Computed values

With HSE06 + a hydrogenic model with r2SCAN's band mass, we obtain for a silver interstitial in rhombohedral antimony telluride (remark: an unsure finite-size correction; a lower state may be missing; spin-orbit coupling matters here, and is left out; less sure for a partly filled d or f shell; this method missed its lab check) a (+/0) CTL above the VBM of 0.47 eV and a (+/0) CTL below the CBM of 0.00 eV. With RPBE, we obtain for diffusion of the pair of substitutional S and a vacancy on Al sites along the coincidence interface of Al3Sc(111) with Ru(0001) (matched at 3:13 surface cells, rotated by 16.1°, Ru strained by 2.7% and 2.7%) (remark: the same calculation in r2SCAN missed its lab check; an idealized interface) a migration activation energy E$_{a}$,m parallel to [10-1] of 1.61 eV, a migration activation energy E$_{a}$,m parallel to [-12-1] of 1.61 eV, a minimum migration barrier over directions, relative to the bulk value of 0.38 eV and a migration barrier in the easiest direction minus the bulk's, plus the segregation energy of -0.58 eV. Calculations on He migration by the interstitial mechanism in ScAl (space group Pm-3m) with RPBE on rescaled r2SCAN geometries (remark: not checked against measurements) yield a migration energy for three-dimensional diffusion excluding zero-point energy of 0.27 eV and an energy barrier to diffusion in 3D with zero-point vibrational energy from r2SCAN of 0.25 eV. With DD-PBE0 + transition-state theory with r2SCAN prefactors, we obtain for hydrogen interstitial defect in amorphous In-Ga-Sn oxide of metal composition In:Ga:Sn = 4:1:1 (155-atom sample no. 6) (remark: a learned potential made the glass; the activation energy is too high, to judge by measurements on In-Ga-Zn oxides) an activation energy of the defect's diffusivity at charge +1, 100 to 400 °C of 1.55 eV and a log10 of the frequency factor D$_{0}$ for diffusion in cm²/s, charge +1, 100–400 °C of -0.7. With r2SCAN+rVV10, we obtain for CaTiO$_{3}$ (perovskite, 8 f.u. cell, 4 La in place of Ca, 4 Sc in place of Ti) (one quasi-random cell, stress-free, space group P1, pseudocubic axes a ≤ b ≤ c) (remark: not checked against measurements) a unit-cell edge length a of 3.930 angstrom, a lattice constant b of 3.938 angstrom, a lattice parameter c of 3.938 angstrom and a V$_{cell}$/Z of 60.93 Å3. Calculations on an O vacancy near the Al$_{2}$O$_{3}$/Ga-terminated GaAs(001) interface (5.9 Å into the amorphous Al2O3 from interface 2, the lower cation-terminated (001) face of GaAs against Al2O3, at a site bonded to 3 Al) with r2SCAN (remark: one site in one model; shallow levels aren't counted; includes a wider rearrangement of the stack; a lower structure may be missing) yield a q (E$_{VBM}$ ≤ E$_{F}$ ≤ E$_{CBM}$, GaAs) of 2 e. Calculations on an ordered monolayer of the thiol C7H8S (R-SH → RS* + ½ H2, R = benzyl) on pristine Cu(100) (3.94 molecules per nm², 2 per cell) with BEEF-vdW on rev-vdW-DF2 geometries (remark: not checked against measurements) yield a Φ$_{bare}$ of 4.74 eV. Calculations on the reaction SiH3N(CH3)2* → N(CH3)2* + SiH3* on Ni-terminated δ-Ni2Si(100) (axes b < a < c) precovered with 22.9 Ni per nm² (1.05 nm² cell) with harmonic transition-state theory on RPBE//rev-vdW-DF2 (remark: may be too fast, as any rise to the separated fragments isn't counted) yield a log10 of the reactive sticking probability at 300 °C of -6.9. With HSE06 on r2SCAN geometries, we obtain for a Zn atom (bonded to 4 O; 3.61 Å from the defect) at an O vacancy holding one H (charge +1; as H on metal; the missing O was bonded to 1 Ga and 3 Zn; nearest metals Ga at 1.9 Å, Zn at 2.0 Å, Zn at 2.5 Å, Zn at 2.6 Å and Zn at 3.5 Å) in gallium zinc oxide (amorphous, 1 Ga per 2 Zn) (remark: such values missed their lab check; a learned potential made the glass) a zinc-67 quadrupolar coupling C_Q of -21.7 MHz. Calculations on F on 1L 1T-PtSe$_{2}$ (one adsorbed atom) with r2SCAN+rVV10 yield a nearest-neighbour distance to Se at the preferred adsorption site of 1.87 angstrom, an adatom height at the lowest-energy site, relative to the outermost atom of the clean surface of 1.48 angstrom, a Bader partial charge at the energetically preferred site of -0.62 e and an abs(μ$_{spin}$) on the adatom (Hirshfeld, lowest site) of 0.10 μ_B. With HISS, we obtain for Si on C's site near the interface of nitrided SiO2 on the polar faces of 4H-SiC (0.4 Å into the 4H-SiC from interface 2, the C face, (000-1), of 4H-SiC against nitrided SiO2, at a site bonded to 1 O + 3 Si) (remark: one site in one model; shallow levels aren't counted; includes a wider rearrangement of the stack) an equilibrium charge state for E$_{F}$ = E$_{VBM}$ of 4H-SiC of 2 e and a lowest-formation-energy charge state at the 4H-SiC conduction band minimum of 0.00 e. Calculations on the reaction BOC(CH3)(CHC(CH3)(O))* → acac* + B* on Mo(111) (acac: acetylacetonate) with r2SCAN+rVV10//rev-vdW-DF2 (remark: the same calculation in rev-vdW-DF2 missed its lab check) yield an E$_{TS}$ − E$_{IS}$, with the adsorbed reactant as initial state of 0.89 eV. Calculations on a substrate-free brookite-type TiO$_{2}$ film ((210) orientation, 4 cation layers) (indexed on a 9.2 × 5.4 × 5.1 Å cell, with 4 HF taken up on each face per 73 Å² cell) with one-shot HSE06 on r2SCAN+rVV10 orbitals and geometries (remark: not checked against measurements; these methods wrongly put other TiO2 phases below rutile) yield an energy above the bulk rutile polymorph (P42/mnm) plus free HF at 0 K of -178.8 meV per cation and an energy of the parent bulk crystal relative to bulk rutile (P42/mnm) of -42.7 meV per cation. Calculations on an O atom (in C4H13N2OTi; bonded to H and Ti; donating an H bond to O) of the adsorbed product of the step O-Ti(NMe2)3* + H2O → O-Ti(NMe2)2(OH)* + HNMe2 (earlier: Ti(NMe2)4 binds at O-H and loses NMe2 as HNMe2) on amorphous InGaZnO$_{4}$ surface with OH at an areal density of 6.9 nm⁻² (coverage 0.86 per nm²) with r2SCAN ΔSCF on r2SCAN+rVV10 geometries (remark: its lab check passed, but had no case like this; one small patch, and a learned potential made the glass; the surface is metastable, as it has a lower form; the product may have lower forms) yield an E$_{B}$(O 1s) (adsorbate-free surface E$_{vac}$ = 0, calibrated to one experimental line) of 535.45 eV, an O 1s relative binding energy (substrate line set to zero) of 0.90 eV, an O 1s core-level shift excluding final-state screening, relative to the same line of the substrate of -0.01 eV and an O 1s core-level shift from the substrate line (final-state part only) of 0.91 eV. Calculations on interstitial Ag in zinc-blende GaP (space group F-43m) with HSE06 (remark: this charge state isn't settled) yield a distance between Ag and its nearest neighbor P in the +1 charge state of 2.46 angstrom and a distance between Ag and its nearest neighbor P in the -1 charge state of 2.30 angstrom. With HISS, we obtain for N on O's site near the interface of amorphous Al2O3 on amorphous InGaZnO4 (2.6 Å into the amorphous Al2O3 from interface 2, at a site bonded to 2 Al, Fermi level at the VBM of amorphous InGaZnO4, against N2 molecules and O2 molecules) (remark: one site in one model; not checked against measurements) a formation energy, charge state 0 of 5.32 eV and a formation energy, charge state -1 of 8.69 eV. With DD-PBE0 on HSE06 geometries, we obtain for Hf on La's site next to a vacancy of La in hexagonal La2O3 (space group P-3m1) (charge -3, spin 1/2, about C1 symmetry, nucleus: La with 7 O at 2.32 to 2.76 Å, 6.77 Å from the atom with the most spin) (remark: not fully relaxed; probably depends on the cell's size) a Voronoi atomic spin population ρ of 0.005 electrons. With r2SCAN, we obtain for a copper interstitial in argutite (germanium dioxide) (in the lowest form on its migration path) (remark: a rival form or path lies close; not checked against measurements) a lowest eigenvalue of the elastic dipole tensor in charge state +1, with the Fermi level at the VBM (positive for lattice expansion) of 14.9 eV, a middle of the three eigenvalues of the elastic dipole P, charge state q = +1, Fermi level pinned at the VBM, P > 0 for expansion of 17.9 eV and an elastic dipole tensor, max. principal value (q = +1, E$_{F}$ at VBM, > 0 for expansion) of 26.8 eV. Calculations on a Zn atom (bonded to 5 O; 2.75 Å from the defect) at interstitial H (charge +1; as a hydroxyl; nearest metals Ga at 2.6 Å, Ga at 2.6 Å, In at 2.7 Å, Zn at 2.8 Å and Ga at 2.8 Å) in amorphous phase of In-Ga-Zn-O with 2:3:1 cation stoichiometry with HSE06 on r2SCAN geometries (remark: such values missed their lab check; a learned potential made the glass; includes a lasting rearrangement of the glass) yield a zinc-67 quadrupolar coupling C_Q of -15.6 MHz. Calculations on the band of the O-H stretch of hydrogen-bonded OH bonded to Si (one mode per cell) at the reacting site after the step Hf-O-H* + Hf(NMe2)4 → Hf-O-Hf(NMe2)3* + HNMe2 (earlier: HfCl4 binds at O-H and loses Cl as HCl, then H2O replaces the grafted group's Cl with OH, releasing HCl (three times)) on (101)-oriented alpha-cristobalite SiO$_{2}$ with 4.9 Q3 Si-OH surface sites per nm² (1.6 nm² cell) with r2SCAN+rVV10 (remark: such values missed their lab check in r2SCAN+rVV10; the product may have lower forms) yield a harmonic frequency of 2211 cm^-1 and a harmonic frequency with H replaced by D of 1640 cm^-1. With transition-state theory on RPBE, we obtain for a single Zr adatom at a close-packed step of Ni(100) (remark: the same calculation in r2SCAN+rVV10 missed its lab check on barriers; the adatom is metastable, as it's lower once it enters or rearranges the surface; the prefactor is assumed, and may be tenfold off) a per-path rate constant for interlayer exchange down the step at 25 °C of 27000 s⁻¹, a per-path rate constant for interlayer exchange down the step at 100 °C of 1e+06 s⁻¹, a per-path rate constant for interlayer exchange down the step at 250 °C of 6.6e+07 s⁻¹ and a per-path rate constant for interlayer exchange down the step at 400 °C of 6.7e+08 s⁻¹. With HSE06, we obtain for lanthanum at the calcium position next to interstitial fluorine in α-calcium fluoride (in its lowest form at each charge) (remark: not checked against measurements) a charge-state +1 relaxation volume, Fermi level pinned to the valence band edge of 16.8 Å3 and a V$_{rel}$ (q = +1, E$_{F}$ = CBM) of 29.0 Å3. Calculations on the polar Pca2₁ phase of ZrO$_{2}$ with 6.25 cat.% Ga and compensating vacancies on 1.56% of O sites ((111) film at +1% biaxial strain, one quasi-random Zr30Ga2O63 cell, uniform polarization reversal with oxygen crossing the cation planes, through Pbcm) with r2SCAN (remark: the same calculation in r2SCAN+rVV10 missed its lab check; real films switch at far lower fields) yield a theoretical intrinsic coercivity from the steepest slope of the polarization-reversal path, forward of 15.2 MV/cm and an E$_{c}$,int from the path's maximum slope, backward direction of 14.4 MV/cm. Calculations on vacancy-mediated chromium diffusion in V$_{2}$N (divanadium nitride) (space group P-31m, trigonal) (on V's site, paired with a vacancy of V, rich limits set by the pure elements or spontaneous vacancies, ignoring other compounds) with PBEsol on r2SCAN geometries (remark: the same calculation in r2SCAN missed its lab check; diffusion in real samples may be far faster) yield an activation energy of diffusion with equilibrium vacancies, V-rich of 5.69 eV and an activation energy of diffusion with equilibrium vacancies, N-rich of 4.01 eV. With transition-state theory with Eckart tunneling on PBE0-D3(BJ)//ωB97X-D3(BJ), we obtain for the protonolysis reaction Ti(CH$_{3}$O)$_{3}$F(g) + CH$_{3}$OH(g) → Ti(CH$_{3}$O)$_{4}$(g) + HF(g) (remark: the same calculation in ωB97M-V missed its lab check on rates) a log10 of the bimolecular rate constant in cm³/(molecule·s) at 100 °C (high-pressure limit) of -17.6, a log10 of the bimolecular rate constant in cm³/(molecule·s) at 200 °C (high-pressure limit) of -16.9, a log10 of the bimolecular rate constant in cm³/(molecule·s) at 300 °C (high-pressure limit) of -16.5 and a log10 of the bimolecular rate constant in cm³/(molecule·s) at 400 °C (high-pressure limit) of -16.1. Calculations on a Ga atom (bonded to 4 O; 3.25 Å from the defect) at interstitial H (charge -1; as H on metal; nearest metals Zn at 1.6 Å, Zn at 1.7 Å, Ga at 2.8 Å, Ga at 3.3 Å and Zn at 3.4 Å) in gallium zinc oxide (amorphous, 1 Ga per 1 Zn) with r2SCAN (remark: not checked against measurements; a learned potential made the glass; usually not the lowest form at this charge; includes a lasting rearrangement of the glass; without the cell's charged background, about 0.2 eV higher per unit of positive charge; with the core hole its sign may differ) yield a Ga 1s binding energy shift in the initial-state approximation, relative to the Ga mean in the pristine film of -0.38 eV and an initial-state contribution to the Ga 1s binding energy shift, referenced to the same atom with no defect present of -0.17 eV. With DD-PBE0 on r2SCAN geometries, we obtain for interstitial Co in amorphous Ge$_{2}$As$_{3}$Se$_{5}$ (charge +2, Fermi level at mid-gap, mean over cells' lowest sites) (remark: not checked against measurements; a learned potential made the glass; the guest binds to a flaw of the glass in some cells) an incorporation energy relative to an isolated Co atom of -3.33 eV. Calculations on an O atom (bonded to 3 In and 1 Ga; to 3 In and 1 Zn without the defect; 3.85 Å from the defect) at an O vacancy with one H 3.9 Å away (charge +1; as H on metal; the missing O was bonded to 1 In and 3 Zn; the metals nearest to the vacant site are Zn at 2.0 Å, Zn at 2.1 Å, Zn at 2.4 Å, In at 2.5 Å and In at 3.0 Å) in amorphous phase of In-Ga-Zn-O with 3:1:1 cation stoichiometry with r2SCAN (remark: such values missed their lab check; a learned potential made the glass) yield a nuclear quadrupole coupling constant C_Q of ¹⁷O of -1.38 MHz and an asymmetry parameter of the nuclear quadrupole interaction of 0.89. Calculations on one monolayer of SnGeS$_{2}$ in the SnS structure type, oriented with Ge,S above and Sn,S below (uniform polarization reversal at fixed lattice, s is the path length over all atoms) with r2SCAN+rVV10 (remark: not checked against measurements) yield a polar cation displacement in the armchair direction at s = 0.18 Å of 0.49 angstrom, a polar cation displacement in the armchair direction at s = 0.38 Å of 0.35 angstrom, a polar cation displacement in the armchair direction at s = 0.67 Å of 0.15 angstrom, a polar cation displacement in the armchair direction at s = 0.82 Å of 0.08 angstrom, a polar cation displacement in the armchair direction at s = 1.05 Å of 0.00 angstrom and a polar cation displacement in the armchair direction at s = 1.27 Å of -0.14 angstrom. With RPBE//rev-vdW-DF2, we obtain for the reaction Ru(Me-amd)2(CO)2* → Ru(Me-amd)(CO)2* + Me-amd* on Ru(10-15) precovered with 5.9 Al per nm² (1.69 nm² cell, Me-amd: N,N'-dimethylacetamidinate) (remark: DFT didn't follow the whole path) an E$_{TS}$ − E$_{IS}$, with the adsorbed reactant as initial state of 0.00 eV and a saddle-point energy with respect to the gaseous reactant of -1.04 eV. Calculations on O_i near the a-HfO$_{2}$/a-InGa$_{3}$Zn$_{2}$O$_{8}$ interface (5.9 Å into the amorphous InGa3Zn2O8 from interface 1, bonded to 1 Ga + 1 O + 1 Zn at charge 0, bonded to 3 Ga at charge -2, Fermi level at the VBM of amorphous InGa3Zn2O8, against O2 molecules) with HISS (remark: one site in one model; includes a wider rearrangement of the stack; not converged with the cell's size; its depth differs with its charge; not checked against measurements) yield a formation energy, charge state -2 of 5.79 eV. Calculations on the transition state for the gas-phase protolysis reaction Ti(CH$_{3}$O)$_{3}$F + CH$_{3}$OH → Ti(CH$_{3}$O)$_{4}$ + HF (singlet path) with ωB97X-D3(BJ) yield a H-F distance (forming bond) of 1.12 angstrom and a Mayer's bond order for the nascent hydrogen-fluorine bond of 0.53.